| formula | symmetry | system | theory | remark | ΔE$_{f}$ [eV] |
|---|---|---|---|---|---|
| K$_{4}$Cu$_{2}$AsSb | Amm2 | V$_{K}^{0}$ (site 2 of 2), 32-atom supercell, elemental reference states | PET-OMat-S (machine-learned potential) | - | 0.91 |
| Ba2Ag | P31m | neutral Ag vacancy (site 1 of 2), 27-atom cell, Ba-rich | DFT (r2SCAN) | doubtful: it includes the strain energy of another functional's geometry | 0.50 |